Within r2SCAN, YScCu2Ga2 (P-3m1) is found to have a lattice parameter a of 4.260 Å, a c-axis lattice parameter of 6.781 Å, a mass density of 6.237 g/cm³, a mean nearest-neighbour distance of 2.633 Å and a shortest nearest-neighbor distance of 2.461 Å.
Au substituting for Cu (site 3 of 3) in Sr5Cu3 (Fmmm) (1 in 12) was studied in r2SCAN, where its lattice parameter a equals 11.52 Å, its cell parameter along the b axis equals 11.54 Å, its c-axis lattice parameter equals 15.94 Å, its mean distance between the dopant and the closest atom equals 2.620 Å and its relative change in mean atomic volume equals 0.267 %.
A Sn atom occupying a Ga lattice site (site 1 of 6) in InGa<sub>6</sub>P<sub>3</sub>As<sub>4</sub> (Cm, no. 8) (sublattice concentration 1/18) was studied in r2SCAN, where its lattice parameter a equals 6.964 Å, its cell parameter along the b axis equals 4.022 Å, its c-axis lattice parameter equals 22.93 Å, its average distance from the dopant site to its 4 nearest neighbors equals 2.591 Å and its relative change in mean atomic volume equals 1.715 %.
YBiO<sub>3</sub> (R-3, no. 148) was studied in HSE06, where its lattice parameter a equals 6.008 Å, its c-axis lattice parameter equals 14.86 Å, its mass density equals 7.418 g/cm³, its mean nearest-neighbour distance equals 2.223 Å and its shortest nearest-neighbor distance equals 2.222 Å.
Cu substituting for W in scheelite-type BaWO4 (I41/a) (1 in 4) was studied in r2SCAN, where its lattice parameter a equals 5.613 Å, its c-axis lattice parameter equals 12.81 Å, its average distance from the dopant site to its 4 nearest neighbors equals 1.795 Å and its relative change in mean atomic volume equals -0.129 %.
Within r2SCAN, Cs2Y2S3Te (P3m1) is found to have a lattice parameter a of 4.185 Å and a c-axis lattice parameter of 16.59 Å.
CaLa2Ni4Ga2 (C2/m) was studied in r2SCAN, where its lattice parameter a equals 10.29 Å, its cell parameter along the b axis equals 4.168 Å, its c-axis lattice parameter equals 8.194 Å, its mass density equals 6.632 g/cm³, its mean nearest-neighbour distance equals 2.574 Å and its angle between the a and c axes of the conventional cell equals 99.53 degrees.
A Ce atom occupying a Ba lattice site in NaCl-type BaO (12.5% Ce-doped) was studied in PBEsol, where its lattice parameter a equals 5.401 Å, its average distance from the dopant site to its 6 nearest neighbors equals 2.423 Å and its relative change in mean atomic volume equals -4.747 %.
Within r2SCAN, a N atom occupying a P lattice site (next to 4 Ga) in InGa<sub>3</sub>P<sub>4</sub> (Amm2, no. 38) (sublattice concentration 1/16) is found to have a lattice parameter a of 3.890 Å, a cell parameter along the b axis of 7.806 Å, a c-axis lattice parameter of 11.02 Å, an average distance from the dopant site to its 4 nearest neighbors of 2.098 Å and a relative change in mean atomic volume of -3.129 %.
Within r2SCAN, Na<sub>2</sub>MgH<sub>4</sub>Se<sub>2</sub>O<sub>10</sub> (P-1, no. 2) is found to have a lattice parameter a of 5.531 Å, a cell parameter along the b axis of 5.920 Å and a c-axis lattice parameter of 7.191 Å.
Within HSE06, a S atom occupying an O lattice site in NaPdO<sub>6</sub>I (P312, no. 149) (16.7% S-doped) is found to have a lattice parameter a of 5.234 Å, a c-axis lattice parameter of 5.573 Å, an average distance from the dopant site to its 2 nearest neighbors of 2.303 Å and a relative change in mean atomic volume of 12.18 %.
S substituting for Te in SiTe (Cmc21) (4.17% S) was studied in r2SCAN+D3(BJ), where its lattice parameter a equals 3.816 Å, its cell parameter along the b axis equals 14.70 Å, its c-axis lattice parameter equals 4.055 Å, its average distance from the dopant site to its 2 nearest neighbors equals 2.187 Å and its relative change in mean atomic volume equals -0.757 %.